{"formula": "Fe₈Pt₂NiPd", "sg": "C2/m", "xc": "r²SCAN", "net magnetization [μ_B/atom]": 2.07}
{"formula": "V5Mo4Rh", "sg": "P4/mmm", "case": "(101) surface, 11.9 Å film", "xc": "PBEsol", "work function [eV]": 3.79}
{"formula": "Pd₅In₂Ge", "sg": "Pbam", "case": "(100) facet, 5.6 Å thick film", "xc": "PET-OMat-S (machine-learned potential)", "specific surface energy [J/m2]": 0.90}
{"formula": "PtNb2Se6", "sg": "C2/m", "xc": "HSE06+D3(BJ)", "average DOS within approximately ±0.4 eV of the Fermi level [states/eV per atom]": 0.131}
{"formula": "Rh2CoCu2Al5", "sg": "Amm2", "case": "(010) surface, 8.3 Å film", "xc": "EV93", "average DOS within approximately ±0.2 eV of the Fermi level [states/eV per atom]": 0.400, "spin polarization near the Fermi level [%]": -0.50, "maximum site-projected spin moment [Bohr magnetons]": 0.581}
{"formula": "LaAg₃Zn₂", "sg": "P6/mmm", "case": "neutral Ag vacancy defect (Vac_Ag), simulation box of 36 atoms", "xc": "optPBE-vdW", "average DOS within approximately ±0.4 eV of the Fermi level [states/eV per atom]": 0.583}
{"formula": "HfZrN", "sg": "P3m1", "xc": "PBEsol", "softest optical mode frequency at q = 0 (negative if unstable) [1/cm]": 133.0}
{"formula": "Mn₅Fe₃", "sg": "Cmmm", "case": "Al substituting for Fe (Al_Fe) (next to 4 Fe and 8 Mn), 1 out of 12", "xc": "PBEsol", "remark": "doubtful", "a-axis length [angstrom]": 7.018, "b-axis length [angstrom]": 6.929, "c-axis length [angstrom]": 3.485, "mean distance between the dopant and its 12 nearest neighbours [angstrom]": 2.531, "atomic volume change ΔΩ/Ω_0 [%]": 1.655}
{"formula": "WS3", "sg": "Pm-3m", "xc": "PET-OMAD-S (machine-learned potential)", "Voigt–Reuss–Hill shear modulus [GPa]": 38.51, "isotropic Young's modulus in the Voigt–Reuss–Hill (VRH) scheme [GPa]": 102.4, "elastic tensor component C11 [GPa]": 226.1, "elastic tensor component C12 [GPa]": 37.02, "elastic tensor component C44 [GPa]": 18.94, "ν_VRH": 0.329}
{"formula": "Al₄CO₄", "sg": "Cmc2₁", "case": "Cr substituting for Al (Cr_Al) (site 2 of 3), 1 out of 24", "xc": "r2SCAN+rVV10", "net spin magnetic moment per cell [Bohr magnetons]": 3, "maximum site-projected spin moment [Bohr magnetons]": 2.464}
{"formula": "LaPd₂Ga", "sg": "R3̄m", "case": "(112̄0) facet, 13.1 Å thick film", "xc": "PBEsol", "work function [eV]": 3.80}
{"formula": "Ag2SnTe3", "sg": "Cmc21", "case": "(100) surface, 20.2 Å film", "xc": "r2SCAN+D3(BJ)", "E_vac − E_VBM [eV]": 4.92}